Simulation summary

When Ta7O16(BO3) (Pm) is calculated with r2SCAN, the E_form is -3.00 eV atom⁻¹.
We ran r2SCAN on DyMgPdAg (F-43m) and found that its ρ is 8.40 g/cm3, its formation energy with respect to competing phases is 48 meV per atom and its electronic DOS g(EF) is 0.64 per eV per atom.